Calculated properties

Compound, Symmetry, System, Functional, Remark, Result
MnSiF₆, #148, -, r2SCAN, -, shear modulus 29 GPa; Young's modulus 63 GPa
AgCuHgSnSe₄, #82, (101)-oriented surface, r2SCAN, -, surface energy 0.30 J/m2
Cu₂CdGeTeS₃, #8, K at the Cd position, a hydrogen-like model (on r2SCAN's band mass), a hydrogen-like estimate, "defect's acceptor level, above the valence-band top 0.05 eV; defect's deepest level, from the nearer band edge 0.05 eV"
Pr₂Ni₁₂As₇, #174, -, r2SCAN, -, density 8.55 g/cm³; energy above competing phases 14 meV/atom; states at Fermi level 0.47 per eV per atom
beta-BiTaO₄, -, Fe interstitial defect, "r2SCAN, against HSE06's band edges", -, "defect's donor level, below the conduction-band bottom 0.96 eV; defect's deepest level, from the nearer band edge 1.67 eV"
MnCoAs, Pnma, -, r2SCAN, -, largest atomic moment 3.70 μB; magnetisation 0.90 T; size of the spin polarisation at Fermi level 7 %; lead of parallel spins over the best other order 30 meV per magnetic atom
TlScF₆, #148, -, "r2SCAN+rVV10, averaged at 300 K", -, mean hole mass 8.63 mₑ
Cs₂FeO₄, #62, (100)-oriented surface, r2SCAN, -, surface energy 0.26 J/m2
ordered Mg₀.₂₅Zn₀.₇₅S, #31, -, r2SCAN, -, volume 20.3 Å³/atom
Rb₂Ba₆Sb₅HO, #140, (001)-oriented surface, r2SCAN+rVV10, -, ionization energy 2.06 eV
Ti₃NbTl₂C₂, #156, -, r2SCAN+rVV10, -, energy of formation -0.65 eV/atom
Ga₂SeS₂, #109, -, an optimally tuned hybrid (PBE-based), -, tuned share of exact exchange at short range 35.4 %; spread of the Wannier function that it's tuned on 2.26 Å²
Li₂CuIn₂, #166, -, r2SCAN, -, energy of formation -0.24 eV/atom
CdSiN2, Pmc21, -, DD-r2SCANH with spin-orbit coupling, -, excess of the least direct gap over the band gap by DD-r2SCANH 0.00 eV
LuIn₁₇Al₆O₃₆, #1, -, r2SCAN, -, density 6.66 g/cm³; energy above competing phases 32 meV/atom; cohesive energy 5.07 eV/atom
Mo₃₁O₄₅(SO₃), #146, -, r2SCAN+U, -, density 6.50 g/cm³; energy above competing phases 67 meV/atom
KPt₂Se₃, #164, -, r2SCAN+rVV10, -, volume 25.2 Å³/atom
Li₂CdGeO₄, #31, -, r2SCAN, -, depth of the self-trapped hole's level 2.15 eV; hole self-trapping energy 0.659 eV
InSiTe₃, #162, -, "the study of doping limits (r2SCAN+rVV10, against HSE06's band edges)", -, n-type doping limit below the conduction-band bottom -0.42 eV; p-type doping limit above the valence-band top -0.06 eV; lower doping limit -0.42 eV
LaAuTl2, I4/mmm, -, r2SCAN+rVV10, -, shear modulus 19 GPa; Young's modulus 53 GPa
ordered Hf₀.₅Zr₀.₅RuH₃, #225, -, r2SCAN, -, density 9.13 g/cm³; energy above competing phases 253 meV/atom; cohesive energy 4.05 eV/atom; states at Fermi level 0.65 per eV per atom
Pr₃CuSi₂, #62, -, r2SCAN, 4f moments left out, net moment 0.30 μB/atom
LiTaWO6, P-421m, -, r2SCAN+rVV10, -, net moment 0.00 μB/atom
AgAlSnS4, P4122, -, r2SCAN, -, energy of formation -0.72 eV/atom